Simulation summary

Al–Kr pair (neutral atoms, isolated), lowest electronic state found, relative to the separate atoms
functional: scalar-relativistic ωB97M-V
remark: not checked against measurements
energy relative to the separated atoms at R = 1.8 Å: 5.762 eV
energy relative to the separated atoms at R = 2 Å: 2.997 eV
energy relative to the separated atoms at R = 2.2 Å: 1.601 eV
energy relative to the separated atoms at R = 2.4 Å: 0.857 eV
energy relative to the separated atoms at R = 2.6 Å: 0.446 eV
energy relative to the separated atoms at R = 2.8 Å: 0.215 eV

In–Pt pair (neutral atoms, isolated), lowest electronic state found, relative to the separate atoms
functional: scalar-relativistic PBE0
remark: not checked against measurements; lacks spin-orbit coupling, which matters here
energy relative to the separated atoms at R = 1.8 Å: 5.511 eV
energy relative to the separated atoms at R = 2 Å: -0.304 eV
energy relative to the separated atoms at R = 2.2 Å: -2.458 eV

Cl–Bi pair (neutral atoms, isolated), lowest electronic state found, relative to the separate atoms
functional: scalar-relativistic ωB97M-V
remark: not checked against measurements; lacks spin-orbit coupling, which matters here
energy relative to the separated atoms at R = 1.6 Å: 13.96 eV
energy relative to the separated atoms at R = 1.8 Å: 3.746 eV
energy relative to the separated atoms at R = 2 Å: -0.810 eV
energy relative to the separated atoms at R = 2.2 Å: -2.611 eV

Ba–Pb pair (neutral atoms, isolated), lowest electronic state found, relative to the separate atoms
functional: scalar-relativistic CCSD(T)
remark: not checked against measurements
energy relative to the separated atoms at R = 1.1 Å: 258.1 eV

Sc–Tc pair (neutral atoms, isolated), lowest electronic state found, relative to the separate atoms
functional: scalar-relativistic CCSD(T)
remark: not checked against measurements
energy relative to the separated atoms at R = 1.5 Å: 4.963 eV
energy relative to the separated atoms at R = 1.6 Å: 1.624 eV
energy relative to the separated atoms at R = 2 Å: -1.971 eV

an isolated pair of neutral Li and Ba atoms, lowest electronic state found, relative to the separate atoms
functional: scalar-relativistic ωB97M-V
remark: not checked against measurements
energy relative to the separated atoms at R = 1.4 Å: 12.65 eV
energy relative to the separated atoms at R = 1.5 Å: 9.165 eV
energy relative to the separated atoms at R = 1.6 Å: 6.730 eV
energy relative to the separated atoms at R = 1.8 Å: 3.889 eV
energy relative to the separated atoms at R = 2 Å: 2.547 eV
energy relative to the separated atoms at R = 2.2 Å: 1.727 eV

Mg–Re pair (neutral atoms, isolated), lowest electronic state found, relative to the separate atoms
functional: scalar-relativistic LDA
remark: not checked against measurements
energy relative to the separated atoms at R = 0.25 Å: 8520.4 eV
energy relative to the separated atoms at R = 0.3 Å: 5413.3 eV
energy relative to the separated atoms at R = 0.35 Å: 3613.2 eV
energy relative to the separated atoms at R = 0.4 Å: 2512.6 eV
energy relative to the separated atoms at R = 0.45 Å: 1795.5 eV
energy relative to the separated atoms at R = 0.5 Å: 1301.8 eV

N–K pair (neutral atoms, isolated), lowest electronic state found, relative to the separate atoms
functional: scalar-relativistic r2SCAN
remark: not checked against measurements
energy relative to the separated atoms at R = 0.1 Å: 9891.1 eV
energy relative to the separated atoms at R = 0.125 Å: 6954.0 eV
energy relative to the separated atoms at R = 0.15 Å: 5142.7 eV
energy relative to the separated atoms at R = 0.2 Å: 3063.1 eV
energy relative to the separated atoms at R = 0.25 Å: 1940.3 eV
energy relative to the separated atoms at R = 0.3 Å: 1287.8 eV

Cr–Zr pair (neutral atoms, isolated), lowest electronic state found, relative to the separate atoms
functional: scalar-relativistic CCSD(T)
remark: not checked against measurements
energy relative to the separated atoms at R = 0.35 Å: 4394.5 eV
energy relative to the separated atoms at R = 0.4 Å: 3036.9 eV
energy relative to the separated atoms at R = 0.45 Å: 2180.1 eV
energy relative to the separated atoms at R = 0.5 Å: 1599.6 eV
energy relative to the separated atoms at R = 0.6 Å: 903.2 eV
energy relative to the separated atoms at R = 0.7 Å: 526.2 eV

I–Os pair (neutral atoms, isolated), lowest electronic state found, relative to the separate atoms
functional: scalar-relativistic Hartree-Fock
remark: not checked against measurements; lacks spin-orbit coupling, which matters here
energy relative to the separated atoms at R = 1.2 Å: 141.5 eV
energy relative to the separated atoms at R = 1.3 Å: 93.84 eV
energy relative to the separated atoms at R = 1.4 Å: 62.60 eV
energy relative to the separated atoms at R = 1.5 Å: 40.95 eV
energy relative to the separated atoms at R = 1.6 Å: 26.55 eV
energy relative to the separated atoms at R = 1.8 Å: 10.58 eV

Be–Ge pair (neutral atoms, isolated), lowest electronic state found, relative to the separate atoms
functional: scalar-relativistic r2SCAN
remark: not checked against measurements
energy relative to the separated atoms at R = 1.4 Å: 5.140 eV
energy relative to the separated atoms at R = 1.5 Å: 2.716 eV
energy relative to the separated atoms at R = 1.6 Å: 0.972 eV
energy relative to the separated atoms at R = 1.8 Å: -0.950 eV
energy relative to the separated atoms at R = 2 Å: -1.645 eV

Cd–Tl pair (neutral atoms, isolated), lowest electronic state found, relative to the separate atoms
functional: scalar-relativistic ωB97M-V
remark: not checked against measurements
energy relative to the separated atoms at R = 0.4 Å: 8534.0 eV
energy relative to the separated atoms at R = 0.45 Å: 5963.5 eV
energy relative to the separated atoms at R = 0.5 Å: 4312.3 eV
energy relative to the separated atoms at R = 0.6 Å: 2419.5 eV
energy relative to the separated atoms at R = 0.7 Å: 1402.8 eV
energy relative to the separated atoms at R = 0.8 Å: 835.8 eV

Co–Ge pair (neutral atoms, isolated), lowest electronic state found, relative to the separate atoms
functional: scalar-relativistic PBE0
remark: not checked against measurements
energy relative to the separated atoms at R = 0.6 Å: 741.2 eV
energy relative to the separated atoms at R = 0.7 Å: 438.6 eV
energy relative to the separated atoms at R = 0.8 Å: 263.1 eV
energy relative to the separated atoms at R = 0.9 Å: 158.5 eV
energy relative to the separated atoms at R = 1 Å: 96.24 eV
energy relative to the separated atoms at R = 1.1 Å: 58.45 eV

B–Ni pair (neutral atoms, isolated), lowest electronic state found, relative to the separate atoms
functional: scalar-relativistic PBE0
remark: not checked against measurements
energy relative to the separated atoms at R = 1.4 Å: -1.774 eV

neutral S atom interacting with a second neutral S atom in vacuum, lowest electronic state found, relative to the separate atoms
functional: scalar-relativistic MP2
remark: not checked against measurements
energy relative to the separated atoms at R = 1.6 Å: -2.308 eV
energy relative to the separated atoms at R = 1.8 Å: -4.325 eV

Ag–Tl pair (neutral atoms, isolated), lowest electronic state found, relative to the separate atoms
functional: scalar-relativistic ωB97M-V
remark: not checked against measurements
energy relative to the separated atoms at R = 0.9 Å: 502.0 eV
energy relative to the separated atoms at R = 1 Å: 321.5 eV
energy relative to the separated atoms at R = 1.1 Å: 208.7 eV

Lu–Bi pair (neutral atoms, isolated), lowest electronic state found, relative to the separate atoms
functional: scalar-relativistic Hartree-Fock
remark: not checked against measurements
energy relative to the separated atoms at R = 1 Å: 345.0 eV
energy relative to the separated atoms at R = 1.1 Å: 224.9 eV

Sn–Cs pair (neutral atoms, isolated), lowest electronic state found, relative to the separate atoms
functional: scalar-relativistic r2SCAN
remark: not checked against measurements
energy relative to the separated atoms at R = 0.8 Å: 776.0 eV
energy relative to the separated atoms at R = 0.9 Å: 495.0 eV
energy relative to the separated atoms at R = 1 Å: 318.1 eV
energy relative to the separated atoms at R = 1.1 Å: 209.1 eV
energy relative to the separated atoms at R = 1.2 Å: 141.3 eV
energy relative to the separated atoms at R = 1.3 Å: 97.80 eV

an isolated pair of neutral Fe and Tc atoms, lowest electronic state found, relative to the separate atoms
functional: scalar-relativistic r2SCAN
remark: not checked against measurements; r2SCAN's free Tc atom has a configuration that isn't the lowest in CCSD(T)
energy relative to the separated atoms at R = 0.9 Å: 168.6 eV
energy relative to the separated atoms at R = 1 Å: 98.27 eV
energy relative to the separated atoms at R = 1.1 Å: 56.92 eV
energy relative to the separated atoms at R = 1.2 Å: 32.04 eV
energy relative to the separated atoms at R = 1.3 Å: 17.23 eV
energy relative to the separated atoms at R = 1.4 Å: 8.599 eV

an isolated pair of neutral S and Rh atoms, lowest electronic state found, relative to the separate atoms
functional: scalar-relativistic MP2
remark: not checked against measurements
energy relative to the separated atoms at R = 0.3 Å: 5147.9 eV
energy relative to the separated atoms at R = 0.35 Å: 3584.7 eV
energy relative to the separated atoms at R = 0.4 Å: 2509.8 eV
energy relative to the separated atoms at R = 0.45 Å: 1791.7 eV
energy relative to the separated atoms at R = 0.5 Å: 1313.9 eV
energy relative to the separated atoms at R = 0.6 Å: 752.8 eV

an isolated pair of neutral S and V atoms, lowest electronic state found, relative to the separate atoms
functional: scalar-relativistic MP2
remark: not checked against measurements
energy relative to the separated atoms at R = 0.5 Å: 792.0 eV
energy relative to the separated atoms at R = 0.6 Å: 470.5 eV
energy relative to the separated atoms at R = 0.7 Å: 294.8 eV
energy relative to the separated atoms at R = 0.8 Å: 178.4 eV
energy relative to the separated atoms at R = 0.9 Å: 106.3 eV
energy relative to the separated atoms at R = 1 Å: 64.53 eV

an isolated pair of neutral Al and Cu atoms, lowest electronic state found, relative to the separate atoms
functional: scalar-relativistic CCSD(T)
remark: not checked against measurements
energy relative to the separated atoms at R = 0.5 Å: 742.8 eV
energy relative to the separated atoms at R = 0.6 Å: 429.3 eV
energy relative to the separated atoms at R = 0.7 Å: 258.5 eV
energy relative to the separated atoms at R = 0.8 Å: 151.9 eV
energy relative to the separated atoms at R = 0.9 Å: 89.53 eV
energy relative to the separated atoms at R = 1 Å: 54.33 eV

Rb–Hf pair (neutral atoms, isolated), lowest electronic state found, relative to the separate atoms
functional: scalar-relativistic LDA
remark: not checked against measurements; lacks spin-orbit coupling, which matters here
energy relative to the separated atoms at R = 3 Å: -0.495 eV

Al–Ti pair (neutral atoms, isolated), lowest electronic state found, relative to the separate atoms
functional: scalar-relativistic ωB97M-V
remark: not checked against measurements
energy relative to the separated atoms at R = 0.45 Å: 868.6 eV
energy relative to the separated atoms at R = 0.5 Å: 640.4 eV
energy relative to the separated atoms at R = 0.6 Å: 376.6 eV
energy relative to the separated atoms at R = 0.7 Å: 242.4 eV
energy relative to the separated atoms at R = 0.8 Å: 164.9 eV
energy relative to the separated atoms at R = 0.9 Å: 109.5 eV

Nb–In pair (neutral atoms, isolated), lowest electronic state found, relative to the separate atoms
functional: scalar-relativistic r2SCAN
remark: not checked against measurements
energy relative to the separated atoms at R = 0.35 Å: 8049.9 eV
energy relative to the separated atoms at R = 0.4 Å: 5533.7 eV
energy relative to the separated atoms at R = 0.45 Å: 3935.5 eV
energy relative to the separated atoms at R = 0.5 Å: 2900.5 eV
energy relative to the separated atoms at R = 0.6 Å: 1672.6 eV
energy relative to the separated atoms at R = 0.7 Å: 987.8 eV

W–Au pair (neutral atoms, isolated), lowest electronic state found, relative to the separate atoms
functional: scalar-relativistic LDA
remark: not checked against measurements
energy relative to the separated atoms at R = 1 Å: 307.6 eV

Ne–Ge pair (neutral atoms, isolated), lowest electronic state found, relative to the separate atoms
functional: scalar-relativistic CCSD(T)
remark: not checked against measurements
energy relative to the separated atoms at R = 1.1 Å: 30.07 eV
energy relative to the separated atoms at R = 1.2 Å: 18.69 eV
energy relative to the separated atoms at R = 1.3 Å: 11.89 eV
energy relative to the separated atoms at R = 1.4 Å: 7.737 eV
energy relative to the separated atoms at R = 1.5 Å: 5.145 eV
energy relative to the separated atoms at R = 1.6 Å: 3.485 eV

W–Os pair (neutral atoms, isolated), lowest electronic state found, relative to the separate atoms
functional: scalar-relativistic r2SCAN
remark: not checked against measurements
energy relative to the separated atoms at R = 1 Å: 275.4 eV

He–Ar pair (neutral atoms, isolated), lowest electronic state found, relative to the separate atoms
functional: scalar-relativistic r2SCAN
remark: this method missed its lab check on noble gases' repulsion below 80 eV
energy relative to the separated atoms at R = 2 Å: 0.642 eV
energy relative to the separated atoms at R = 2.2 Å: 0.299 eV
energy relative to the separated atoms at R = 2.4 Å: 0.137 eV
energy relative to the separated atoms at R = 2.6 Å: 0.062 eV
energy relative to the separated atoms at R = 2.8 Å: 0.028 eV

an isolated pair of neutral Li and Mo atoms, lowest electronic state found, relative to the separate atoms
functional: scalar-relativistic PBE0
remark: not checked against measurements
energy relative to the separated atoms at R = 0.35 Å: 790.8 eV
energy relative to the separated atoms at R = 0.4 Å: 563.7 eV
energy relative to the separated atoms at R = 0.45 Å: 408.4 eV
energy relative to the separated atoms at R = 0.5 Å: 301.5 eV
energy relative to the separated atoms at R = 0.6 Å: 173.3 eV
energy relative to the separated atoms at R = 0.7 Å: 105.8 eV

Cl–Rh pair (neutral atoms, isolated), lowest electronic state found, relative to the separate atoms
functional: scalar-relativistic LDA
remark: not checked against measurements
energy relative to the separated atoms at R = 0.25 Å: 8170.9 eV
energy relative to the separated atoms at R = 0.3 Å: 5413.1 eV
energy relative to the separated atoms at R = 0.35 Å: 3756.7 eV
energy relative to the separated atoms at R = 0.4 Å: 2614.9 eV
energy relative to the separated atoms at R = 0.45 Å: 1868.8 eV
energy relative to the separated atoms at R = 0.5 Å: 1372.5 eV

H–Rb pair (neutral atoms, isolated), lowest electronic state found, relative to the separate atoms
functional: scalar-relativistic Hartree-Fock
remark: not checked against measurements
energy relative to the separated atoms at R = 0.05 Å: 7145.0 eV
energy relative to the separated atoms at R = 0.07 Å: 4478.9 eV
energy relative to the separated atoms at R = 0.1 Å: 2631.8 eV
energy relative to the separated atoms at R = 0.125 Å: 1836.3 eV
energy relative to the separated atoms at R = 0.15 Å: 1337.1 eV
energy relative to the separated atoms at R = 0.2 Å: 770.8 eV